DFT results

HSE06 ΔSCF on r2SCAN+rVV10 geometries predicts that a Cl atom (in Cl3Zr; bonded to Zr; accepting an H bond from O; one of 3 alike) of the adsorbed product of the step O-SiMe3* + ZrCl4 → O-ZrCl3* + SiMe3Cl (earlier: SiMe3(NMe2) binds at O-H and loses NMe2 as HNMe2) on (101) surface of α-cristobalite SiO2 with a single-silanol density of 4.9 nm⁻² (areal coverage of 0.61 per square nanometer) (remark: its lab check passed, but had no case like this; the product may have lower forms) has a core-level Cl 2p3/2 binding energy (from the vacuum level of the adsorbate-free surface, calibrated to one measured line) of 204.78 eV. PBEsol ΔSCF on r2SCAN+rVV10 geometries gives a Cl atom (bonded to Si) of intact adsorbed SiH2Cl2 on Ru(0001)-(2×2) with 0.25 ML of O in hcp sites (areal coverage of 0.99 per square nanometer) (remark: its lab check passed, but had no case like this; at best metastable, as a reacted form is lower; the hole is probably overscreened in this small cell; a charge-transfer final state, so the main line may lie higher) a core-level Cl 2p3/2 binding energy (from the Fermi level, calibrated to one measured line) of 200.00 eV. HSE06 ΔSCF on r2SCAN+rVV10 geometries gives a Cl atom (in Cl5Si2; bonded to Si, and to Hf of the surface; one of 2 alike) of the adsorbed product of the step O-H* + Si2Cl6 → O-Si(SiCl3)Cl2* + HCl (SiCl3 = trichlorosilyl) on (-111)-oriented monoclinic HfO2 after surface hydroxylation (2.3 × 10¹⁴ terminal and 2.3 × 10¹⁴ bridging OH groups/cm²) (areal coverage of 0.76 per square nanometer) (remark: its lab check passed, but had no case like this; the product may have lower forms) a core-level Cl 2p3/2 binding energy (from the vacuum level of the adsorbate-free surface, calibrated to one measured line) of 204.05 eV. HSE06 ΔSCF on r2SCAN+rVV10 geometries gives a Cl atom (bonded to Ga) of gaseous gallium monochloride (GaCl) (isolated, in vacuum) (remark: its lab check passed, but lacked some of these elements) a core-level Cl 2p3/2 binding energy (from the vacuum level, calibrated to one measured line) of 204.89 eV and a core-level Cl 2p3/2 binding-energy shift (relative to Cl bonded to H in gaseous HCl) of -2.50 eV. PBEsol ΔSCF on r2SCAN+rVV10 geometries predicts that a Cl atom (in ClMoO2; bonded to Mo) of reacted MoO2Cl2 (split into ClMoO2 (on O) and Cl (on Ga)) on amorphous InGaZnO4 surface at a coverage of 6.9 OH per nm² (areal coverage of 0.86 per square nanometer) (remark: its lab check passed, but had no case like this; one small patch, and a learned potential made the glass; the surface is metastable, as it has a lower form; other products may be lower) has a core-level Cl 2p3/2 binding energy (from the vacuum level of the adsorbate-free surface, calibrated to one measured line) of 204.43 eV. r2SCAN ΔSCF on r2SCAN+rVV10 geometries predicts that a Cl atom (in Cl2HHfO; bonded to Hf) of the adsorbed product of the step O-HfCl3* + H2O → O-HfCl2(OH)* + HCl (earlier: HfCl4 binds at O-H and loses Cl as HCl) on hydroxylated monoclinic ZrO2(-111), with 4.5 bridging OH per nm² (coverage 0.75 per nm²) (remark: its lab check passed, but had no case like this; the product may have lower forms) has a core-level Cl 2p3/2 binding energy (from the vacuum level of the adsorbate-free surface, calibrated to one measured line) of 203.11 eV. r2SCAN ΔSCF on r2SCAN+rVV10 geometries gives a Cl atom (in BCl; bonded to B) of reacted BCl3 (split into BCl (on W) and 2 × Cl (on W)) on adsorbate-free W (110) facet (areal coverage of 0.88 per square nanometer) (remark: its lab check passed, but had no case like this; other products may be lower) a core-level Cl 2p3/2 binding energy (from the Fermi level, calibrated to one measured line) of 198.43 eV. PBEsol ΔSCF on r2SCAN+rVV10 geometries gives a Cl atom (bonded to Al; accepting an H bond from N; one of 2 alike) of intact adsorbed AlMeCl2 on NH2- and NH-covered beta-phase Si3N4(0001) (6.0 and 6.0 per nm², respectively) (areal coverage of 0.67 per square nanometer) (remark: its lab check passed, but had no case like this) a core-level Cl 2p3/2 binding energy (from the vacuum level of the adsorbate-free surface, calibrated to one measured line) of 202.92 eV. RPBE ΔSCF on r2SCAN+rVV10 geometries gives a Cl atom (bonded to B, and to Al of the surface; one of 2 alike) of intact adsorbed BCl3 on clean NiAl(110) slab (areal coverage of 1.08 per square nanometer) (remark: its lab check passed, but had no case like this) a core-level Cl 2p3/2 binding energy (from the Fermi level, calibrated to one measured line) of 199.08 eV. HSE06 ΔSCF on r2SCAN+rVV10 geometries predicts that a Cl atom (bonded to Si; one of 4 alike) of intact adsorbed Si2Cl6 on clean α-Al2O3(0001) (areal coverage of 0.73 per square nanometer) (remark: its lab check passed, but had no case like this; at best metastable, as a reacted form is lower) has a core-level Cl 2p3/2 binding energy (from the vacuum level of the adsorbate-free surface, calibrated to one measured line) of 206.25 eV. RPBE ΔSCF on r2SCAN+rVV10 geometries gives a Cl atom (in Cl3OW; bonded to W) of reacted WOCl4 (split into Cl3OW (on Ni and Si) and Cl (on Si)) on NiSi(010) (clean surface, Pnma indexing, b = shortest axis) (areal coverage of 0.89 per square nanometer) (remark: its lab check passed, but had no case like this; the thin slab distorts; the surface is metastable, as it has a lower form; other products may be lower) a core-level Cl 2p3/2 binding energy (from the Fermi level, calibrated to one measured line) of 198.53 eV. PBEsol ΔSCF on r2SCAN+rVV10 geometries predicts that a Cl atom (bonded to Al; accepting an H bond from O) of intact adsorbed AlMe2Cl on TiN(111) covered by 2/3 ML O + 1/3 ML OH, both on the N sites that continue the bulk lattice (areal coverage of 1.08 per square nanometer) (remark: its lab check passed, but had no case like this; an idealized termination; the hole is probably overscreened in this small cell) has a core-level Cl 2p3/2 binding energy (from the Fermi level, calibrated to one measured line) of 199.08 eV. r2SCAN ΔSCF on r2SCAN+rVV10 geometries predicts that a Cl atom (bonded to Al) of gaseous chlorodimethylaluminium (AlMe2Cl) (isolated, in vacuum) (remark: its lab check passed, but lacked some of these elements) has a core-level Cl 2p3/2 binding energy (from the vacuum level, calibrated to one measured line) of 205.35 eV, a core-level Cl 2p3/2 binding-energy shift (relative to Cl bonded to H in gaseous HCl) of -2.04 eV, an initial-state part of the Cl 2p3/2 shift (relative to Cl bonded to H in gaseous HCl) of -1.02 eV and a final-state (screening) part of the Cl 2p3/2 shift (relative to Cl bonded to H in gaseous HCl) of -1.02 eV. PBEsol ΔSCF on r2SCAN+rVV10 geometries predicts that a Cl atom (bonded to Si of the surface; Cl-surface Si 2.08 Å) of reacted Cl2 (split into 2 × Cl (on Si)) on Cl-covered Si(100)-p(2×1) with all dimers doubly occupied (one Cl per dimer Si) (areal coverage of 0.85 per square nanometer) (remark: other products may be lower) has a core-level Cl 2p3/2 binding energy (from the vacuum level of the adsorbate-free surface, calibrated to one measured line) of 204.36 eV. r2SCAN ΔSCF on r2SCAN+rVV10 geometries gives a Cl atom (bonded to 3 Zn of the surface) of reacted MoO2Cl2 (split into ClMoO2 (on F, O and Zn) and Cl (on Zn)) on fluorinated wurtzite ZnO(10-10), with 11.9 F per nm² (areal coverage of 0.75 per square nanometer) (remark: its lab check passed, but had no case like this; the surface is metastable, as it has a lower form; other products may be lower) a core-level Cl 2p3/2 binding energy (from the vacuum level of the adsorbate-free surface, calibrated to one measured line) of 205.97 eV. r2SCAN ΔSCF on r2SCAN+rVV10 geometries gives a Cl atom (bonded to 3 Ir of the surface) of reacted WOCl4 (split into Cl3OW (on Ir) and Cl (on Ir)) on bare Ir(111) (coverage 0.98 per nm²) (remark: its lab check passed, but had no case like this; other products may be lower) a core-level Cl 2p3/2 binding energy (from the Fermi level, calibrated to one measured line) of 198.71 eV. RPBE ΔSCF on r2SCAN+rVV10 geometries predicts that a Cl atom (bonded to Al of the surface; Cl-surface Al 2.09 Å) of the adsorbed product of the step MoO2Cl* → MoO2* + Cl* (earlier: MoO2Cl2 dissociates at its bond to Cl) on bare Al(111) (coverage 0.91 per nm²) (remark: its lab check passed, but had no case like this; the product may have lower forms) has a core-level Cl 2p3/2 binding energy (from the Fermi level, calibrated to one measured line) of 199.23 eV. LAK ΔSCF on r2SCAN geometries predicts that an added Cl atom (bonded to 1 Ti at 2.39 Å and 2 Zr at 2.47 to 2.70 Å; 2.1 Å into the monoclinic ZrO2(010) from the electrode's outer plane) at Cl on O's site (2.1 Å into the monoclinic ZrO2(010) from the electrode's outer plane) in a stack of m-phase ZrO2(010) film between TiN(001) contacts with 5.5 added oxygen atoms per square nanometer (remark: atoms' shifts narrowly missed their lab check; one small model of the interface; the oxide's binding energies are probably too high) has a core-level Cl 2p3/2 binding energy (from the Fermi level, calibrated to one measured line) of 199.36 eV. HSE06 ΔSCF on r2SCAN+rVV10 geometries gives a Cl atom (in AlCl2; bonded to Al) of reacted AlCl3 (split into AlCl2 (on Al and N) and Cl (on Al)) on clean AlN(10-10) slab (areal coverage of 1.08 per square nanometer) (remark: its lab check passed, but had no case like this; other products may be lower) a core-level Cl 2p3/2 binding energy (from the vacuum level of the adsorbate-free surface, calibrated to one measured line) of 204.71 eV. HSE06 ΔSCF on r2SCAN+rVV10 geometries gives a Cl atom (bonded to W; one of 2 alike) of gaseous dichlorodioxotungsten (WO2Cl2) (isolated, in vacuum) (remark: its lab check passed, but lacked some of these elements) a core-level Cl 2p3/2 binding energy (from the vacuum level, calibrated to one measured line) of 206.92 eV and a core-level Cl 2p3/2 binding-energy shift (relative to Cl bonded to H in gaseous HCl) of -0.47 eV. r2SCAN ΔSCF on r2SCAN+rVV10 geometries gives a Cl atom (in Cl3MoO; bonded to Mo, and to 2 Co of the surface) of the adsorbed product of the step MoOCl4 → MoOCl3* + Cl* on bare Co(0001) (coverage 1.19 per nm²) (remark: its lab check passed, but had no case like this; the product may have lower forms) a core-level Cl 2p3/2 binding energy (from the Fermi level, calibrated to one measured line) of 198.58 eV. r2SCAN ΔSCF on r2SCAN+rVV10 geometries gives a Cl atom (bonded to 3 Mo of the surface; one of 3 alike) of reacted SiHCl3 (split into SiH (on Mo) and 3 × Cl (on Mo)) on adsorbate-free Mo (110) facet (areal coverage of 0.89 per square nanometer) (remark: its lab check passed, but had no case like this; other products may be lower) a core-level Cl 2p3/2 binding energy (from the Fermi level, calibrated to one measured line) of 199.40 eV. r2SCAN ΔSCF on r2SCAN+rVV10 geometries predicts that a Cl atom (bonded to Ti; Cl-Ti 2.22 Å) of intact adsorbed TiCl4 on adsorbate-free (111) surface of CoSi2 with Si/Co/Si as its top three atomic layers (areal coverage of 0.91 per square nanometer) (remark: its lab check passed, but had no case like this; at best metastable, as a reacted form is lower) has a core-level Cl 2p3/2 binding energy (from the Fermi level, calibrated to one measured line) of 198.15 eV.